Simulation summary

r2SCAN run on VRuCoGa in P4mm finished: lattice parameter a = 2.973 Å, length of lattice vector c = 5.738 Å
PBEsol run on hexagonal MgCu₂In in P6₃/mmc, Au_Cu, site fraction 1/12 finished: electronic DOS in a window of about ±0.4 eV centered on the Fermi energy = 0.280 states/eV per atom
HSE06 run on orthorhombic CrSbS₃ in Pnma, (001) facet, 6.3 Å slab finished: γ_surf = 0.10 J/m2
r²SCAN+D3(BJ) run on orthorhombic Pd₂AuCu₂ in Cmcm (remark: doubtful: the cell and its end members may not have kept one structure) finished: Au₃Cu₂–Pd₃Cu₂ mixing energy (I4/mmm endmembers as reference) = -54.21 meV/atom
r2SCAN run on BaIr in P63/mmc finished: lattice parameter a = 4.390 Å, length of lattice vector c = 18.11 Å, D_calc = 7.243 g/cm3, mean nearest-neighbour (NN) spacing = 2.916 Å, minimum interatomic distance = 2.534 Å
HSE06 run on tetragonal MgZr₂Sn in I4/mmm, (100) facet, 6.5 Å slab finished: electronic DOS in a window of about ±0.2 eV centered on the Fermi energy = 0.546 states/eV per atom
MACE-MPA-0 (machine-learned potential) run on MgHgTe2 in I-42d, Cl substituting for Te, 1 in 20 finished: substitution energy E_sub = -1.10 eV
DD-r²SCANH run on Mg2GeO4 in Fddd, neutral Mg vacancy, 28-atom cell finished: theoretical largest energy gap near the Fermi level = 4.012 eV, theoretical energy gap between occupied and unoccupied states = 1.966 eV, net spin magnetic moment per cell = 2 Bohr magnetons, largest single-site spin moment (m_max) = 0.582 Bohr magnetons [expt.: Mg2GeO4 (spinel, Fd-3m): optical gap = 5.1 eV (film, spectroscopic ellipsometry)]